Simulation summary

Task: estimate the MACE-MPA-0 (machine-learned potential) result for VCu2Zn (space group P4/mmm).
Answer: lowest zone-center optical phonon frequency (negative if imaginary) 110.5 1/cm

Task: estimate the PBEsol result for AgCuGa2Te3S (space group Cm) (-1.5% biaxial strain in the (001) plane).
Answer: lowest zone-center optical phonon frequency (negative if imaginary) 39.97 1/cm

Task: estimate the PET-OMat-S (machine-learned potential) result for Sc2GeTe (space group R-3m, rhombohedral).
Answer: lowest zone-center optical phonon frequency (negative if imaginary) 116.5 1/cm

Q: What does PET-OMat-S (machine-learned potential) give for MgCd4S3Te2 (space group I-4m2, tetragonal)?
A: The lowest zone-center optical phonon frequency (negative if imaginary) is 33.92 1/cm, the directionally averaged lattice thermal conductivity κL at 300 K is 4.879 W m⁻¹ K⁻¹, the κph(300 K) perpendicular to the c axis is 5.800 W m⁻¹ K⁻¹ and the direction-averaged lattice contribution to the thermal conductivity at 300 K with every element isotopically pure is 4.986 W m⁻¹ K⁻¹.

Task: estimate the r2SCAN result for orthorhombic perovskite magnesium metagermanate.
Answer: lowest zone-center optical phonon frequency (negative if imaginary) -33.46 1/cm

Q: What does PBEsol give for Al4PSb3 (space group P-4m2)?
A: The lowest zone-center optical phonon frequency (negative if imaginary) is 54.73 1/cm, the directionally averaged lattice thermal conductivity κL at 300 K is 22.01 W m⁻¹ K⁻¹, the κph(300 K) perpendicular to the c axis is 24.14 W m⁻¹ K⁻¹, the lattice thermal conductivity κL along c at 300 K is 17.74 W m⁻¹ K⁻¹ and the direction-averaged lattice contribution to the thermal conductivity at 300 K with every element isotopically pure is 22.31 W m⁻¹ K⁻¹.

Task: estimate the PET-OMAD-S (machine-learned potential) result for Hg2AgAlS4 (space group I-42m, tetragonal).
Answer: lowest zone-center optical phonon frequency (negative if imaginary) 27.98 1/cm

Task: estimate the r2SCAN result for PtNi4 (space group I4/m, tetragonal).
Answer: lowest zone-center optical phonon frequency (negative if imaginary) 150.4 1/cm

Task: estimate the r2SCAN result for Zr3ScAu4 (space group I4mm, tetragonal).
Answer: lowest zone-center optical phonon frequency (negative if imaginary) 63.67 1/cm

Q: What does SevenNet-l3i5 (machine-learned potential) give for Cs2KRbAu2P2 (space group Pm, monoclinic) (at 4 GPa)?
A: The lowest zone-center optical phonon frequency (negative if imaginary) is 50.25 1/cm.

Task: estimate the PET-OMat-S (machine-learned potential) result for Zr2N (space group I41/amd, tetragonal) (+4.5% biaxial strain in the (001) plane, other dimensions held).
Answer: lowest zone-center optical phonon frequency (negative if imaginary) 141.8 1/cm

Task: estimate the PET-OMat-S (machine-learned potential) result for HgYAuGa (space group F-43m).
Answer: lowest zone-center optical phonon frequency (negative if imaginary) 76.63 1/cm

Task: estimate the HSE12 result for eta-Ti3N2 (at 5 GPa).
Answer: lowest zone-center optical phonon frequency (negative if imaginary) 176.7 1/cm

Task: estimate the SevenNet-0 (machine-learned potential) result for KSeO2H (space group P21/m, monoclinic).
Answer: lowest zone-center optical phonon frequency (negative if imaginary) 15.51 1/cm

Task: estimate the HISS result for ZnIn3AsS4 (space group P1).
Answer: lowest zone-center optical phonon frequency (negative if imaginary) 73.42 1/cm

Q: What does PBEsol give for ordered Sc0.5In0.5N (space group R3m, rhombohedral) (+1.5% uniaxial strain along [0001], other dimensions held)?
A: The lowest zone-center optical phonon frequency (negative if imaginary) is 106.0 1/cm.

Q: What does PBEsol give for TiPd7 (space group Fm-3m) (+1.5% biaxial strain in the (001) plane)?
A: The lowest zone-center optical phonon frequency (negative if imaginary) is 33.20 1/cm.

Q: What does SevenNet-0 (machine-learned potential) give for ScPdNi4 (space group F-43m, cubic) (-1.5% uniaxial strain along [110])?
A: The lowest zone-center optical phonon frequency (negative if imaginary) is 80.39 1/cm.

Task: estimate the PBEsol result for TiTa2Si2 (space group P4/mbm, tetragonal).
Answer: lowest zone-center optical phonon frequency (negative if imaginary) 99.08 1/cm, 300 K lattice-scattering resistivity in the basal plane 28.55 μΩ·cm, ρc (phonon-limited, 300 K) 21.20 μΩ·cm, electron-phonon mass enhancement parameter λ 0.160 and 300 K electron mean free path 12.55 nm

Q: What does MACE-MPA-0 (machine-learned potential) give for Mg2Ta2O7 (space group C2/m, monoclinic)?
A: The lowest zone-center optical phonon frequency (negative if imaginary) is 51.31 1/cm.

Q: What does rev-vdW-DF2 give for CaRh3SnGe (space group P-6m2)?
A: The lowest zone-center optical phonon frequency (negative if imaginary) is -42.84 1/cm.

As measured, unstrained SiC (3C, F-43m) has an electronic permittivity of 6.5 and a refractive index of 2.6916 (at 498 nm).
Q: What does r2SCAN give for 3C-SiC (space group F-43m) (+2.25% shear strain between [110] and [001])?
A: The lowest zone-center optical phonon frequency (negative if imaginary) is 784.1 1/cm, the average electronic part of the relative permittivity is 6.527 and the n∞ (orientational average) is 2.555.

Q: What does PBEsol give for Ba2InO3F (space group P4/nmm, tetragonal) (+1% biaxial strain in the (001) plane)?
A: The lowest zone-center optical phonon frequency (negative if imaginary) is 39.77 1/cm, the average electronic part of the relative permittivity is 3.970, the n∞ (orientational average) is 1.992 and the optical anisotropy Δn (ne − no) is -0.056.

Q: What does PBEsol give for In4Al2As3P3 (space group P3m1, trigonal)?
A: The lowest zone-center optical phonon frequency (negative if imaginary) is 32.24 1/cm.